First-principles data

Compound  Symmetry  System  Method  Remark  Result
monoclinic ZrO2  -  Cl_O-H_i complex, charge -1, spin 1/2, on the O site with 3 Zr at a mean 2.09 Å, about C1 symmetry, nucleus: Cl with 1 H at 2.42 Å, 4 Zr at 2.44 to 2.85 Å and 3 O at 2.55 to 2.77 Å, part of the defect, 2.47 Å from the atom with the most spin  r2SCAN on HSE06 geometries  -  quadrupolar coupling constant CQ of chlorine-35 11.5 MHz; net unpaired spin inside the atomic Voronoi polyhedron 0.020 electrons
ZnInGaO4  R3m  V on Zn's site, ordered model, charge +1, 2 unpaired electrons  HSE06 hybrid DFT  its small supercell probably lowers the symmetry  d(V–O) for the 3 closest O atoms 1.92 Å; spring constant along the V–O axis for each of the 3 nearest O atoms 10.1 eV/Å²; 4th shortest V–O interatomic distance 2.00 Å; k_stretch(V–O) for the 4th nearest O 4.9 eV/Å²; 5th shortest V–O interatomic distance 2.22 Å; k_stretch(V–O) for the 5th nearest O 0.1 eV/Å²
NbClF4 + HCl → NbCl2F3 + HF TS (protolysis, gas phase)  -  singlet pathway  ωB97X-D3(BJ)  -  absolute value of the imaginary frequency 649 cm⁻¹; net Hirshfeld charge on the first reactant moiety 0.00 e
cubic Ir  Fm-3m  step running along the [1-10] direction on the (110) facet, non-reconstructed (5 5 -1) vicinal slab, 1 ML step height, 9.6 Å terrace width  RPBE on rescaled PBEsol geometries  the same calculation in r2SCAN+rVV10 missed its lab check; not converged with the slab's thickness or the k-mesh; the unreconstructed terrace may be unstable against steps  step formation energy E_step per unit cell along the step -117 meV; formation energy per unit length of step edge -42.7 meV/Å
extra tungsten atom in organosilicate glass (SiCOH) in which every Si bears one methyl group  -  q = +1, EF = Eg/2 above the VBM, average of the lowest-energy sites of all cells  PBEsol on r2SCAN geometries  not checked against measurements; the glass is a bond-switching model  solution energy with respect to elemental bulk W 5.73 eV; solution energy relative to a free W atom -3.42 eV
4H-SiC  -  B_C-F_i complex, 4H polytype, charge +4, Cs symmetry, atom: the defect's B, with 3 C and 3 Si as neighbours  RPBE at r2SCAN's lattice  -  Einstein frequency along the stiffest axis (all other atoms fixed, 96-site supercell, single k-point) 571 cm⁻¹
rhombohedral BaTiO3  R3m  interstitial Na  r2SCAN meta-GGA  -  Bader charge on Na for defect charge state q = +1 0.81 e
WC  P-6m2  WC-type structure, in shear on (0001) along [2-1-10], other stresses relaxed  r2SCAN meta-GGA  -  shear-induced dilatation at 1.4% shear strain 0.0 %; shear-induced dilatation at 3.5% shear strain 0.1 %; shear-induced dilatation at 7% shear strain 0.4 %; shear-induced dilatation at 10.5% shear strain 0.8 %; shear-induced dilatation at 14% shear strain 1.4 %